First-principles data

Compound & Case & Functional & Remark & Result \\
\hline
amorphous mixed oxide of indium, gallium and zinc in the atomic proportions 1:3:6 & Zn atom (bonded to 4 O; 2.92 Å from the defect) at an O vacancy (charge +2; the missing O was bonded to 1 In and 2 Zn; nearest metals In at 2.3 Å, Zn at 2.6 Å, Zn at 2.9 Å, Zn at 2.9 Å and Zn at 3.1 Å) & HSE06 on r2SCAN geometries & such values missed their lab check; a learned potential made the glass & quadrupole coupling C_Q of ⁶⁷Zn -21.9 MHz \\
amorphous In-Ga-Zn oxide (In:Ga:Zn = 4:2:3) & Zn atom (bonded to 4 O; 2.60 Å from the defect) at interstitial H (charge -1; as a hydroxyl; nearest metals Zn at 2.3 Å, Ga at 2.3 Å, Zn at 2.6 Å, Zn at 2.7 Å and In at 2.7 Å) & LAK on r2SCAN geometries & such values missed their lab check; a learned potential made the glass; metals trap two of the electrons, and in HSE06 such forms are almost never as stable as charge +1 & quadrupole coupling C_Q of ⁶⁷Zn -26.0 MHz \\
amorphous In-Zn oxide (In:Zn = 1:1) & Zn atom (bonded to 4 O at 1.91 to 2.03 Å), defect-free, quenched sample 2 & r2SCAN with semicore states & such values missed their lab check; a learned potential made the glass & quadrupole coupling C_Q of ⁶⁷Zn -14.1 MHz \\
amorphous mixed oxide of indium, gallium and zinc in the atomic proportions 5:1:3 & Zn atom (bonded to 4 O; 3.02 Å from the defect) at interstitial H (charge -1; as a hydroxyl; nearest metals Ga at 2.4 Å, Ga at 2.5 Å, In at 2.6 Å, Zn at 3.0 Å and In at 3.1 Å) & LAK on r2SCAN geometries & such values missed their lab check; a learned potential made the glass; it may ionize in a larger cell; metals trap two of the electrons, and in HSE06 such forms are almost never as stable as charge +1; includes a lasting rearrangement of the glass & quadrupole coupling C_Q of ⁶⁷Zn 34.5 MHz \\
amorphous Ga-Zn oxide (Ga:Zn = 1:2) & Zn atom (bonded to 4 O; 3.59 Å from the defect) at an O vacancy holding one H (charge -1; as H on metal; the missing O was bonded to 2 Ga and 1 Zn; nearest metals Zn at 1.6 Å, Ga at 1.8 Å, Zn at 3.0 Å, Ga at 3.2 Å and Zn at 3.3 Å) & LAK on r2SCAN geometries & such values missed their lab check; a learned potential made the glass; metals trap two of the electrons, and in HSE06 such forms are almost never as stable as charge +1; the sign means little, as η is near 1 & quadrupole coupling C_Q of ⁶⁷Zn 19.0 MHz \\
amorphous InGaZnO4 & Zn atom (bonded to 4 O; 3.94 Å from the defect) at interstitial H (charge -1; as a hydroxyl; nearest metals Zn at 2.4 Å, Ga at 2.5 Å, Ga at 2.7 Å, Zn at 2.9 Å and Zn at 2.9 Å) & HSE06 on r2SCAN geometries & such values missed their lab check; a learned potential made the glass; it may ionize in a larger cell; metals trap two of the electrons, and in HSE06 such forms are almost never as stable as charge +1 & quadrupole coupling C_Q of ⁶⁷Zn 21.0 MHz \\
amorphous In-Ga-Zn oxide (In:Ga:Zn = 1:2:1) & Zn atom (bonded to 4 O; 3.92 Å from the defect) at an O vacancy (charge 0; the missing O was bonded to 1 In, 2 Ga and 1 Zn; nearest metals In at 1.4 Å, Ga at 1.8 Å, Zn at 2.5 Å, Ga at 2.5 Å and Ga at 3.5 Å) & LAK on r2SCAN geometries & such values missed their lab check; a learned potential made the glass & quadrupole coupling C_Q of ⁶⁷Zn -10.2 MHz \\
amorphous mixed oxide of indium, gallium and zinc in the atomic proportions 1:1:2 & Zn atom (bonded to 4 O at 1.88 to 2.07 Å), defect-free, quenched sample 2 & r2SCAN & such values missed their lab check; a learned potential made the glass & quadrupole coupling C_Q of ⁶⁷Zn 23.1 MHz; field-gradient asymmetry η 0.75 \\